Simulation summary

PBEsol gives HfMn6Sn6 in P6/mmm (+0.75% uniaxial strain along [0001]) an avg. transverse strain εT of -0.126 %.
MACE-MPA-0+D3(BJ) (machine-learned potential) gives Hf2O8SiSn in I-4m2 ((100) biaxial strain, ε = +4.5%) an E_strain of 49.16 meV atom⁻¹ and a half-trace of the in-plane stress tensor (compression negative) of 13.27 GPa.
WC gives the hafnium nitride Hf2N in P4_2/mnm ((001) biaxial strain, ε = +3.6%) a DOS near EF (about ±0.2 eV) of 0.434 states/eV per atom.
WC gives the hafnium titanium carbide Hf3Ti3C4 in P3m1 (under 16 GPa pressure) a V/N of 12 A^3/atom.
r2SCAN predicts that the magnesium molybdenum nitride Mg4MoN4 in P-43m has a DOS near EF (about ±0.2 eV) of 0.103 states/eV per atom and a spin polarization near EF of 98.23 %.
PBEsol gives PbSSe2Sn2 in P-3m1 (-3.6% equibiaxial strain in (11-20), other strain components zero) (remark: without LO-TO splitting) a highest phonon wavenumber at q = 0 (without LO–TO splitting) of 222 cm⁻¹.
PBE predicts that BaMn2Bi2 intermetallic in I4/mmm ((100) biaxial strain, ε = +2.4%) has a magnetic moment per atom of 0.0 μ_B/atom.
PET-OMAD-S (machine-learned potential) predicts that GePbSSe in R3m (remark: without LO-TO splitting) has a highest phonon wavenumber at q = 0 (without LO–TO splitting) of 202 cm⁻¹.
PET-OMat-S (machine-learned potential) predicts that the hafnium cobalt nickel silicide HfCoNiSi2 in I-4m2 ([100]–[001] shear strain: +2.25%) has an E_strain of 2.107 meV atom⁻¹ and a tangential stress of 2.204 GPa.
PBEsol predicts that N2OZr2 in I4/mmm (under 3 GPa pressure) (remark: without LO-TO splitting) has a highest phonon wavenumber at q = 0 (without LO–TO splitting) of 782 cm⁻¹.
LDA predicts that CN2Ti3 in I4/mmm (remark: doubtful: it includes the strain energy of another functional's geometry) has a formation energy from the elements of -2.0 eV atom⁻¹.
PBEsol gives the platinum nickel silicide PtNi3Si4 in Pm ((001) biaxial strain, ε = -0.5%) a V/N of 13 A^3/atom.
PET-OMat-S (machine-learned potential) predicts that HfVN2 in P4/mmm has a V/N of 11 A^3/atom.
EAM (force field) predicts that Co3Pt intermetallic in Pm-3m (under 20 GPa pressure) (remark: without LO-TO splitting) has a highest phonon wavenumber at q = 0 (without LO–TO splitting) of 327 cm⁻¹.
PBEsol+SOC gives fluorite-type PtAl2 in Fm-3m (-1% biaxial strain in the (001) plane) a DOS near EF (about ±0.2 eV) of 0.392 states/eV per atom and an average Fermi velocity of 9.401 10⁵ m/s.
PBEsol predicts that the potassium bismuth hafnium oxide KBiHf2O6 in Amm2 has an orientationally averaged effective hole mass (harmonic average) of 1.711 m₀.
HSE06 predicts that S3SeSnZr in P3m1 has a computed energy gap of 1.2 eV.
PBEsol gives CHfO6Si in P1 an orientationally averaged effective hole mass (harmonic average) of 2.780 m₀.
MACE-MPA-0+D3(BJ) (machine-learned potential) predicts that Al4AsPSb2 in Cm ((100) biaxial strain, ε = +1%) has a V/N of 25 A^3/atom.
PBE+D3(BJ) predicts that the hafnium tin chloride HfSnCl8 in P2 (uniaxially strained by -1.5% along [100]) has a cell length a of 6.093 angstrom, a unit cell dimension b of 7.401 angstrom, a unit-cell edge length c of 6.296 angstrom, a density of 3.562 g cm⁻³, an average distance from each atom to its closest neighbor of 2.389 angstrom and a shortest Hf nearest-neighbour distance of 2.317 angstrom.
rev-vdW-DF2 predicts that BiCrS2Br2 in Pmm2 (+3.6% uniaxial strain along [010]) has a distance from bromine to the furthest atom in its first coordination sphere of 2.911 angstrom and an avg. transverse strain εT of -1.586 %.
PBEsol gives CuCoPtNi intermetallic in Pmmm ((100) biaxial strain, ε = -0.75%) a magnetic moment per atom of 0.7 μ_B/atom.
PBEsol gives AsSb3Zn6 in R-3m a DOS near EF (about ±0.2 eV) of 0.275 states/eV per atom.
MACE-MPA-0 (machine-learned potential) predicts that the titanium fluoride TiF in Fm-3m (under 10 GPa pressure) has a H − H(P42/mmc) of 316.0 meV atom⁻¹.
PBE+U predicts that MnO5PSb in C2/m has a magnetic moment per atom of 0.0 μ_B/atom.
GW (G0W0@PBEsol) predicts that the hafnium zirconium oxide Hf3ZrO8 in P-42m has a computed Eg^dir of 6.241 eV.
MS2 predicts that MoReS2Te2 in P-6m2 (remark: doubtful: it includes the strain energy of another functional's geometry) has a formation energy from the elements of -0.3 eV atom⁻¹.
r2SCAN gives the cadmium aluminum gallium sulfide Cd2Al3GaS8 in C2 a computed energy gap of 3.1 eV.
PBE gives AgLaOTe in P3m1 a computed energy gap of 0.0 eV.
r2SCANh gives GeSn3S5Se3 in Pm a computed energy gap of 1.2 eV.
PBE predicts that STe2V2 in P3m1 ((0001) biaxial strain, ε = -1.2%) has a cell length a of 3.772 angstrom, a unit-cell edge length c of 8.881 angstrom, a density of 5.906 g cm⁻³, an average distance from each atom to its closest neighbor of 2.504 angstrom, a shortest V nearest-neighbour distance of 2.178 angstrom and a distance from vanadium to the furthest atom in its first coordination sphere of 2.721 angstrom.
r2SCAN predicts that the calcium vanadium oxide CaV2O6 in C2/m (under 1.5 GPa pressure) (remark: doubtful) has a CBM effective mass of 6.33 m₀.